{"compound": "Ba2AgBi", "space_group": "Fm-3m", "system": "temperature: 300, bands: hse06, carriers: holes, doping: 19", "method": "phonons at Γ and the response to a field (r2SCAN+rVV10)", "static permittivity, as AMSET was given it": 38.2, "polar phonon's effective energy [meV]": 12}
{"compound": "ordered CdSn0.5Ge0.5O3", "space_group": "R3", "system": "temperature: 300, bands: hse06, carriers: electrons, doping: 19", "method": "phonons at Γ and the response to a field (r2SCAN)", "static permittivity, as AMSET was given it": 12.4, "polar phonon's effective energy [meV]": 59}
{"compound": "Ga5Sb4P", "space_group": "I-4", "system": "temperature: 900, bands: hse06, carriers: electrons, doping: 19", "method": "phonons at Γ and the response to a field (r2SCAN)", "static permittivity, as AMSET was given it": 15.7, "polar phonon's effective energy [meV]": 32}
{"compound": "ordered CdSb0.5As0.5", "space_group": "P212121", "system": "temperature: 600, bands: hse06, carriers: electrons, doping: 19", "method": "phonons at Γ and the response to a field (r2SCAN+rVV10)", "static permittivity, as AMSET was given it": 30.3, "polar phonon's effective energy [meV]": 11}
{"compound": "Pb3(AsO4)2", "space_group": "P21/c", "system": "temperature: 900, bands: hse06, carriers: electrons, doping: 19", "method": "phonons at Γ and the response to a field (r2SCAN)", "static permittivity, as AMSET was given it": 29.7, "polar phonon's effective energy [meV]": 33}
{"compound": "SbAsTe3", "space_group": "C2/m", "system": "temperature: 600, carriers: electrons, doping: 19", "method": "phonons at Γ and the response to a field (r2SCAN+rVV10)", "static permittivity, as AMSET was given it": 99.8, "polar phonon's effective energy [meV]": 15}
{"compound": "HgS", "space_group": "C2/c", "system": "temperature: 600, bands: hse06, carriers: electrons, doping: 19", "method": "phonons at Γ and the response to a field (r2SCAN)", "static permittivity, as AMSET was given it": 15.6, "polar phonon's effective energy [meV]": 14}
{"compound": "radium lanthanum zinc telluride (RaLa2ZnTe5)", "space_group": "I4/mcm", "system": "temperature: 900, bands: hse06, carriers: electrons, doping: 19", "method": "phonons at Γ and the response to a field (r2SCAN)", "static permittivity, as AMSET was given it": 22.3, "polar phonon's effective energy [meV]": 16}
{"compound": "copper cadmium oxide (Cu2CdO4)", "space_group": "I41/a", "system": "temperature: 900, bands: hse06, carriers: electrons, doping: 19", "method": "phonons at Γ and the response to a field (r2SCAN)", "static permittivity, as AMSET was given it": 13.6, "polar phonon's effective energy [meV]": 34}
{"compound": "LiLuSn", "space_group": "F-43m", "system": "temperature: 300, bands: hse06, carriers: holes, doping: 19", "method": "phonons at Γ and the response to a field (r2SCAN)", "static permittivity, as AMSET was given it": 15.6, "polar phonon's effective energy [meV]": 22}
{"compound": "bismuth telluride (Bi2Te3)", "space_group": "P-3m1", "system": "temperature: 600, bands: hse06, carriers: holes, doping: 19", "method": "phonons at Γ and the response to a field (r2SCAN+rVV10)", "static permittivity, as AMSET was given it": 54.8, "polar phonon's effective energy [meV]": 16}
{"compound": "potassium tin antimonide (KSnSb)", "space_group": "P3m1", "system": "temperature: 600, bands: hse06, carriers: electrons, doping: 19", "method": "phonons at Γ and the response to a field (r2SCAN)", "static permittivity, as AMSET was given it": 12.9, "polar phonon's effective energy [meV]": 15}
{"compound": "thallium copper zirconium selenide (TlCuZrSe3)", "space_group": "Cmcm", "system": "temperature: 900, bands: hse06, carriers: holes, doping: 19", "method": "phonons at Γ and the response to a field (r2SCAN)", "static permittivity, as AMSET was given it": 59.4, "polar phonon's effective energy [meV]": 18}
{"compound": "Tl2GaAlTe4", "space_group": "I-42m", "system": "temperature: 600, bands: hse06, carriers: electrons, doping: 19", "method": "phonons at Γ and the response to a field (r2SCAN+rVV10)", "static permittivity, as AMSET was given it": 29.8, "polar phonon's effective energy [meV]": 9}
{"compound": "ordered Mg0.5Cd0.5Sb2", "space_group": "F222", "system": "temperature: 900, bands: hse06, carriers: electrons, doping: 19", "method": "phonons at Γ and the response to a field (r2SCAN+rVV10)", "static permittivity, as AMSET was given it": 20.3, "polar phonon's effective energy [meV]": 13}
{"compound": "ScGeSbTe4", "space_group": "Pnma", "system": "temperature: 900, bands: hse06, carriers: holes, doping: 19", "method": "phonons at Γ and the response to a field (r2SCAN)", "static permittivity, as AMSET was given it": 30.5, "polar phonon's effective energy [meV]": 15}
{"compound": "thallium indium gallium telluride (Tl2In2Ga2Te9)", "space_group": "P-4", "system": "temperature: 600, bands: hse06, carriers: electrons, doping: 19", "method": "phonons at Γ and the response to a field (r2SCAN)", "static permittivity, as AMSET was given it": 29.6, "polar phonon's effective energy [meV]": 10}
{"compound": "CsGaSb3As", "space_group": "Pnma", "system": "temperature: 600, bands: hse06, carriers: electrons, doping: 19", "method": "phonons at Γ and the response to a field (r2SCAN+rVV10)", "static permittivity, as AMSET was given it": 12.3, "polar phonon's effective energy [meV]": 14}
{"compound": "LaAsSe", "space_group": "Pnma", "system": "temperature: 600, bands: hse06, carriers: holes, doping: 19", "method": "phonons at Γ and the response to a field (r2SCAN+rVV10)", "static permittivity, as AMSET was given it": 17.8, "polar phonon's effective energy [meV]": 22}
{"compound": "YInTeSe", "space_group": "R3m", "system": "temperature: 300, bands: hse06, carriers: electrons, doping: 19", "method": "phonons at Γ and the response to a field (r2SCAN+rVV10)", "static permittivity, as AMSET was given it": 25.8, "polar phonon's effective energy [meV]": 18}
{"compound": "KInSiTe4", "space_group": "I222", "system": "temperature: 900, bands: hse06, carriers: electrons, doping: 19", "method": "phonons at Γ and the response to a field (r2SCAN)", "static permittivity, as AMSET was given it": 8.7, "polar phonon's effective energy [meV]": 16}
{"compound": "La3Cu3Sb4", "space_group": "I-43d", "method": "phonons at Γ and the response to a field (r2SCAN)", "static permittivity, as AMSET was given it": 27.5, "polar phonon's effective energy [meV]": 17}
{"compound": "SbTe2", "space_group": "C2/m", "system": "temperature: 900, bands: hse06, carriers: electrons, doping: 19", "method": "phonons at Γ and the response to a field (r2SCAN+rVV10)", "static permittivity, as AMSET was given it": 108.0, "polar phonon's effective energy [meV]": 12}
{"compound": "hexagonal antiperovskite Ba3BiN", "system": "temperature: 900, bands: hse06, carriers: holes, doping: 19", "method": "phonons at Γ and the response to a field (r2SCAN)", "static permittivity, as AMSET was given it": 34.5, "polar phonon's effective energy [meV]": 20}
{"compound": "gold tantalum telluride (Au3TaTe4)", "space_group": "P-43m", "system": "temperature: 300, bands: hse06, carriers: holes, doping: 19", "method": "phonons at Γ and the response to a field (r2SCAN+rVV10)", "static permittivity, as AMSET was given it": 10.6, "polar phonon's effective energy [meV]": 9}
{"compound": "barium strontium gold antimonide (BaSrAuSb)", "space_group": "P4/nmm", "system": "temperature: 300, bands: hse06, carriers: holes, doping: 19", "method": "phonons at Γ and the response to a field (r2SCAN)", "static permittivity, as AMSET was given it": 27.6, "polar phonon's effective energy [meV]": 15}
{"compound": "Se5S", "space_group": "C2", "system": "temperature: 600, bands: hse06, carriers: holes, doping: 19", "method": "phonons at Γ and the response to a field (r2SCAN)", "static permittivity, as AMSET was given it": 7.7, "polar phonon's effective energy [meV]": 16}
{"compound": "In3AsS3", "space_group": "Cm", "method": "phonons at Γ and the response to a field (r2SCAN+rVV10)", "static permittivity, as AMSET was given it": 13.2, "polar phonon's effective energy [meV]": 18}
{"compound": "ordered PbAs0.25P0.75", "space_group": "P-1", "method": "phonons at Γ and the response to a field (r2SCAN+rVV10)", "static permittivity, as AMSET was given it": 18.6, "polar phonon's effective energy [meV]": 22}
{"compound": "Zn2InSbO6", "space_group": "R3", "system": "temperature: 300, bands: hse06, carriers: electrons, doping: 19", "method": "phonons at Γ and the response to a field (r2SCAN)", "static permittivity, as AMSET was given it": 14.5, "polar phonon's effective energy [meV]": 58}
{"compound": "LaY3Rh3PtSbTe3", "space_group": "R3m", "system": "temperature: 600, bands: hse06, carriers: holes, doping: 19", "method": "phonons at Γ and the response to a field (r2SCAN+rVV10)", "static permittivity, as AMSET was given it": 20.8, "polar phonon's effective energy [meV]": 21}
{"compound": "Ba3MgTe2S3", "space_group": "P63/m", "system": "temperature: 600, bands: hse06, carriers: electrons, doping: 19", "method": "phonons at Γ and the response to a field (r2SCAN+rVV10)", "static permittivity, as AMSET was given it": 13.7, "polar phonon's effective energy [meV]": 24}